intermetallic NiOsAl2 in #139
functional: r²SCAN
energy released upon reaction with solid Mg: 0.14 eV/atom